Task: estimate the rev-vdW-DF2 result for AgCuSe4 (space group P2_1/m).
Answer: computed band gap 0.00 eV

Q: What does r²SCAN+rVV10 give for SbSe2 (space group C2/m)?
A: The density is 5.27 g/cm³, the energy above competing phases is 25 meV/atom and the cohesive energy is 2.95 eV/atom.

Task: estimate the HSE06 result for HgCd5O6 (space group C2/m).
Answer: complexity factor of the electrons in HSE06 1, electron mass in HSE06, in the lightest direction 0.15 mₑ, electron mass in HSE06, in the heaviest direction 0.16 mₑ, assured complexity factor of the electrons in HSE06 1 and assured density-of-states mass of the electrons in HSE06 0.15 mₑ

Task: estimate the r2SCAN result for Zr4Nb3N8 (space group P-1) (no spin).
Answer: density 7.02 g/cm³, cohesive energy 6.93 eV/atom and states at Fermi level 0.258 per eV per atom

Task: estimate the r2SCAN result for BaAl2Se4 (space group Cccm).
Answer: density 4.11 g/cm³, energy above competing phases -64 meV/atom and cohesive energy 4.29 eV/atom
As measured, BaAl2Se4 (P4/nnc) has a density of 4.18 g/cm³ (directly measured density).

Q: What does HSE06 with spin-orbit coupling give for Bi2Se3 (space group C2/m)?
A: The excess of the least direct gap over the band gap by HSE06 with spin-orbit coupling is 0.04 eV and the narrowing of HSE06's band gap by spin-orbit coupling is 0.28 eV.

Task: estimate the r2SCAN result for the (110) surface of Zn2TeS (space group I-42d).
Answer: surface energy 0.38 J/m2

Q: What does r2SCAN give for Zr4NbC5 (space group I4/mmm)?
A: The net magnetic moment is 0.00 μB/atom.